First-principles data

hydroxylated α-cristobalite SiO₂(101) with 4.9 single silanols per nm², reaction O-SiMe3* + Si2Cl6 → O-Si(SiCl3)Cl2* + SiMe3Cl (inhibitor's displacement; following O-H* + SiMe3(NMe2) → O-SiMe3* + HNMe2; the grafted Si is bonded to one O of the surface; SiCl3 = trichlorosilyl), 1.63 nm² slab cell; r²SCAN+rVV10; d(Si–O) at the TS (bond formed): 1.76 Å; d(Si–Cl) at the TS (bond formed): 2.78 Å; TS bond length of the Si–O bond that is cleaved: 2.40 Å; TS bond length of the Si–Cl bond that is cleaved: 2.21 Å; lower bound on the magnitude of the imaginary frequency at the transition state: 139 cm⁻¹
Si(110), with one H on each top Si atom, etch step (*Si)(*SiH)2SiH + H2O(g) + H2O(g) → (*Si)(*SiH)2Si(OH) + H2(g) + H2O(g) (H2O replacing H, with a second H2O as the proton's relay), 1.25 nm² cell; r²SCAN+rVV10; Si-O distance at the transition state (a bond that the reaction forms): 1.79 Å; O-H distance at the transition state (a bond that the reaction forms): 1.10 Å; H-H distance at the transition state (a bond that the reaction forms): 1.14 Å; O-H distance at the transition state (a bond that the reaction breaks, shorter of two): 1.13 Å; O-H distance at the transition state (a bond that the reaction breaks, longer of two): 1.34 Å; scissile Si–H bond length in the transition structure: 1.68 Å
Si₀.₅Ge₀.₅(100)-(2×1):H (one H per dimer atom), etch step (*Si)2Si(OH)2 + H2O(g) → (*Si)Si(OH)3 + *SiH (H2O breaking the Si-Si back bond; once the site has reacted with 1 H2O), silicon atom with starting bonds of 1.64 and 1.65 Å to oxygen and 2.36 and 2.36 Å to silicon, losing the 2.36 Å bond, 1.22 nm² simulation cell; r²SCAN+rVV10 (remark: one random arrangement of the alloy); Si-O distance at the transition state (a bond that the reaction forms): 1.81 Å; Si-H distance at the transition state (a bond that the reaction forms): 2.34 Å; scissile O–H bond length in the transition structure: 0.98 Å; TS bond distance of the Si–Si bond cleaved in the reaction: 3.14 Å
amorphous HfO₂ surface with an OH density of 6.7 nm⁻², reaction SiH4 → SiH3* + H*, lateral cell area: 1.19 nm²; r²SCAN+rVV10 (remark: one patch of a glass that a learned potential made; other bonds change too; the saddle covers only part of the step); dTS(Si–O) of the bond formed in the reaction: 1.70 Å; dTS(H–Hf) of the bond formed in the reaction: 1.98 Å; dTS(Si–H) of the bond cleaved in the reaction: 1.92 Å; lower bound on the magnitude of the imaginary vibrational frequency at the transition state: 383 cm⁻¹